First-principles data

Crystal & Symmetry & Theory & Result \\
\hline
ordered HfAs$_{0.5}$P$_{0.5}$ & #194 & PET-MAD-S 1.6 (machine-learned potential) & lowest optical phonon at the zone centre (negative if imaginary) 76.82 cm⁻¹ \\
In$_2$Ga$_4$Te$_5$Se & #8 & PET-OMAD-S+D3(BJ) (machine-learned potential) & lowest optical phonon at the zone centre (negative if imaginary) 34.73 cm⁻¹ \\
Zr$_3$Rh$_2$NiGa$_3$ & #189 & PBEsol & lowest optical phonon at the zone centre (negative if imaginary) 113.2 cm⁻¹ \\
Sc$_6$Sn$_2$O & #225 & MACE-MPA-0 (machine-learned potential) & lowest optical phonon at the zone centre (negative if imaginary) 109.2 cm⁻¹ \\
In4AlN2As3 & R3m & PET-OMat-S (machine-learned potential) & lowest optical phonon at the zone centre (negative if imaginary) 28.53 cm⁻¹ \\
CaNi$_4$Si$_2$ & #140 & PBEsol & lowest optical phonon at the zone centre (negative if imaginary) -25.92 cm⁻¹ \\
BaPt2AsSb & P21/m & PET-OMAD-S (machine-learned potential) & lowest optical phonon at the zone centre (negative if imaginary) 41.38 cm⁻¹ \\
MgZrPtPd & #216 & PBEsol & lowest optical phonon at the zone centre (negative if imaginary) 82.67 cm⁻¹ \\
Nb$_6$Mn$_5$Ru & #71 & r²SCAN & lowest optical phonon at the zone centre (negative if imaginary) 135.3 cm⁻¹ \\
NbPd$_2$Al$_3$ & #123 & PBEsol & lowest optical phonon at the zone centre (negative if imaginary) 88.10 cm⁻¹ \\
Ag$_2$RuBr$_6$ & #148 & BEEF-vdW & lowest optical phonon at the zone centre (negative if imaginary) 24.01 cm⁻¹ \\
In3Ga2PSb4 & R3m & MACE-MPA-0 (machine-learned potential) & lowest optical phonon at the zone centre (negative if imaginary) 27.88 cm⁻¹ \\
ThNiPb & #216 & SevenNet-l3i5 (machine-learned potential) & lowest optical phonon at the zone centre (negative if imaginary) 105.6 cm⁻¹ \\
Ti$_4$C$_2$AsP & #187 & PBEsol & lowest optical phonon at the zone centre (negative if imaginary) 134.6 cm⁻¹ \\
orthorhombic PbN3Br & Pnma, No. 62 & PBEsol & lowest optical phonon at the zone centre (negative if imaginary) 28.20 cm⁻¹ \\
Zr3RhCo2Ga3 & P-62m & PBEsol & lowest optical phonon at the zone centre (negative if imaginary) 114.0 cm⁻¹ \\
MgSc4Ag5 & P4/mmm & PET-OMat-S (machine-learned potential) & lowest optical phonon at the zone centre (negative if imaginary) 43.83 cm⁻¹ \\
YScAgCu & #99 & PBEsol & lowest optical phonon at the zone centre (negative if imaginary) 99.18 cm⁻¹ \\
CrIr$_2$Zn & #123 & PET-OMat-S (machine-learned potential) & lowest optical phonon at the zone centre (negative if imaginary) 94.64 cm⁻¹ \\
BaAg$_3$Sb$_2$ & #12 & PET-OMAD-S (machine-learned potential) & lowest optical phonon at the zone centre (negative if imaginary) 22.54 cm⁻¹ \\
LuScO$_3$ & #194 & SevenNet-l3i5+D3(BJ) (machine-learned potential) & lowest optical phonon at the zone centre (negative if imaginary) 60.88 cm⁻¹ \\
TiVRhGa & #216 & MACE-MPA-0 (machine-learned potential) & lowest optical phonon at the zone centre (negative if imaginary) 189.6 cm⁻¹ \\
Ca$_3$Ag$_2$F$_8$ & #10 & SevenNet-0 (machine-learned potential) & lowest optical phonon at the zone centre (negative if imaginary) 27.80 cm⁻¹ \\
Mg4Sc3Ag & P4/mmm & PBEsol & lowest optical phonon at the zone centre (negative if imaginary) 68.23 cm⁻¹ \\
MoPt3Pd3 & P63/m & PBEsol & lowest optical phonon at the zone centre (negative if imaginary) 83.78 cm⁻¹ \\
Y$_5$Bi$_4$Se & #87 & SevenNet-l3i5 (machine-learned potential) & lowest optical phonon at the zone centre (negative if imaginary) 32.16 cm⁻¹ \\
In$_3$As$_2$Sb & #36 & PBEsol & lowest optical phonon at the zone centre (negative if imaginary) 30.90 cm⁻¹ \\
Ca$_2$TeCl$_2$ & #164 & LDA & lowest optical phonon at the zone centre (negative if imaginary) 114.4 cm⁻¹ \\
ScWN3 & P21/m & PBEsol & lowest optical phonon at the zone centre (negative if imaginary) 83.10 cm⁻¹; mean electronic relative permittivity 8.481; long-wavelength refractive index (mean over directions) 2.912 \\
Ca$_3$Pd$_2$In$_3$Ge & #189 & SevenNet-0 (machine-learned potential) & lowest optical phonon at the zone centre (negative if imaginary) 61.35 cm⁻¹ \\
Sc$_2$NiAl & #123 & PBEsol & lowest optical phonon at the zone centre (negative if imaginary) 118.0 cm⁻¹ \\
ZrAgAl & #189 & PBEsol & lowest optical phonon at the zone centre (negative if imaginary) 91.97 cm⁻¹ \\